DFT results

Compound & Symmetry & System & Theory & Remark & Result & experiment \\
\hline
Au$_6$AgIn$_3$ & P2$_1$/m & - & GGA-PBEsol & - & lattice constant a 8.397 Å; lattice constant b 4.630 Å; lattice constant c 10.35 Å; density 13.88 g/cm³; mean distance to the nearest neighbour 2.785 Å; β of the conventional cell 103.6 ° & - \\
Ga$_4$GeSb$_2$Te & I$\bar{4}$2m & - & HSE & - & lattice constant a 6.063 Å; lattice constant c 12.13 Å; density 5.382 g/cm³; mean distance to the nearest neighbour 2.545 Å; shortest distance between two atoms 2.459 Å & - \\
Hf2InN & R3m & - & r²SCAN & - & lattice constant a 3.228 Å; lattice constant c 22.30 Å; density 12.03 g/cm³; mean distance to the nearest neighbour 2.452 Å; shortest distance between two atoms 2.233 Å & - \\
SrMnSb2 & P4/nmm & Cd substituting for Sb (8-fold site), 1 in 16 & r²SCAN & not the ground state & lattice constant a 4.419 Å; lattice constant c 11.82 Å; mean distance from the doped site to its 8 nearest neighbours 3.301 Å; change in volume per atom -0.163 % & - \\
Be$_2$Zn$_2$STe$_3$ & P$\bar{4}$m2 & substitutional Cu on the Be site, on 1 of 8 sublattice sites & r²SCAN & - & lattice constant a 4.017 Å; lattice constant c 11.57 Å; mean distance from the doped site to its 4 nearest neighbours 2.484 Å; change in volume per atom 0.394 % & - \\
BaPt2P2 & I4/mmm & - & r²SCAN & - & lattice constant a 4.543 Å; lattice constant c 10.09 Å & - \\
Sc3TiN4 & Cmmm & O substituting for N (next to 5 Sc and 1 Ti), 1 in 16 & r²SCAN & - & lattice constant a 6.253 Å; lattice constant b 8.851 Å; lattice constant c 3.118 Å; mean distance from the doped site to its 6 nearest neighbours 2.254 Å; change in volume per atom -0.055 % & - \\
PtN$_2$O$_2$ & R$\bar{3}$m & substitutional Ni on the Pt site, on 1 of 7 sublattice sites & r2SCAN+rVV10 & - & lattice constant a 3.093 Å; lattice constant c 23.85 Å; mean distance from the doped site to its 6 nearest neighbours 1.924 Å; change in volume per atom -1.594 % & - \\
Cs$_2$RbGaF$_6$ & Fm$\bar{3}$m & substitutional O on the F site, on 1 of 18 sublattice sites & r²SCAN & - & lattice constant a 9.169 Å; mean distance from the doped site to its nearest neighbour 1.930 Å; change in volume per atom 0.474 % & - \\
Sr$_2$PdZn$_3$Ga$_4$ & C222 & substitutional Al on the Ga site (site 2 of 3), on 1 of 12 sublattice sites & GGA-PBEsol & - & lattice constant a 6.157 Å; lattice constant b 6.160 Å; lattice constant c 10.41 Å; mean distance from the doped site to its 4 nearest neighbours 2.606 Å; change in volume per atom -0.036 % & - \\
IrPt & P4/nmm & - & r²SCAN & - & lattice constant a 2.743 Å; lattice constant c 7.852 Å & - \\
Sc2Ag3Ga2 & C2/m & Zn substituting for Ga, 1 in 8 & r²SCAN & - & lattice constant a 4.107 Å; lattice constant b 18.96 Å; lattice constant c 3.265 Å; mean distance from the doped site to its 11 nearest neighbours 2.835 Å; change in volume per atom -0.054 % & - \\
V$_4$N$_2$PAs & P$\bar{6}$m2 & - & r²SCAN & - & lattice constant a 3.063 Å; lattice constant c 11.10 Å & - \\
MnFePt$_2$Ni$_{12}$ & P4/mmm & substitutional Zn on the Ni site (next to 2 Mn, 8 Ni and 2 Pt), on 1 of 24 sublattice sites & r²SCAN & - & lattice constant a 5.090 Å; lattice constant c 7.144 Å; mean distance from the doped site to its 12 nearest neighbours 2.577 Å; change in volume per atom 0.721 % & - \\
Cr3Si-type Mo$_3$Al & - & substitutional Sc on the Al site, on 1 of 8 sublattice sites & r²SCAN & - & lattice constant a 4.970 Å; mean distance from the doped site to its 12 nearest neighbours 2.822 Å; change in volume per atom 1.265 % & - \\
AgCrTiS$_4$ & I2$_1$2$_1$2$_1$ & substitutional Bi on the Ti site, on 1 of 4 sublattice sites & r²SCAN & - & lattice constant a 7.418 Å; lattice constant b 7.290 Å; lattice constant c 10.27 Å; mean distance from the doped site to its 6 nearest neighbours 2.720 Å; change in volume per atom 2.846 % & - \\
ZnIr$_2$Te$_4$ & I4$_1$/amd & substitutional Ga on the Zn site, on 1 of 4 sublattice sites & r²SCAN & - & lattice constant a 7.989 Å; lattice constant c 11.30 Å; mean distance from the doped site to its 4 nearest neighbours 2.774 Å; change in volume per atom 1.329 % & - \\
CoC$_6$N$_6$H$_8$O$_2$ & C2/m & - & r2SCAN+rVV10 & - & lattice constant a 11.85 Å; lattice constant b 7.311 Å; lattice constant c 6.361 Å & - \\
delta′-Ti$_2$N & - & substitutional Si on the Ti site, on 1 of 20 sublattice sites & r²SCAN & - & lattice constant a 4.116 Å; lattice constant c 8.765 Å; mean distance from the doped site to its 3 nearest neighbours 1.951 Å; change in volume per atom -1.582 % & - \\
Ga$_6$Al$_2$N$_5$P$_3$ & Pm & - & r²SCAN & - & lattice constant a 5.912 Å; lattice constant b 3.413 Å; lattice constant c 11.19 Å & - \\
tetragonal Ru$_2$Ge$_3$ & - & - & r²SCAN & - & lattice constant a 5.736 Å; lattice constant c 9.278 Å & a = 5.709 Å (tetragonal Ru2Si3 type, x-ray diffraction) \\
1T-NbS$_2$ & P$\bar{3}$m1 & substitutional As on the S site, on 1 of 18 sublattice sites & r2SCAN+D3(BJ) & - & lattice constant a 3.376 Å; lattice constant c 5.866 Å; mean distance from the doped site to its 3 nearest neighbours 2.583 Å; change in volume per atom 0.167 % & - \\
Pd$_6$Ge$_2$S & P$\bar{6}$2m & - & GGA-PBEsol & - & lattice constant a 6.911 Å; lattice constant c 3.151 Å & - \\
gamma2-Mn5Al8 & R3m & Ta substituting for Mn (next to 7 Al and 5 Mn), 1 in 10 & r²SCAN & - & lattice constant a 12.99 Å; lattice constant c 7.959 Å; mean distance from the doped site to its 12 nearest neighbours 2.760 Å; change in volume per atom 3.304 % & - \\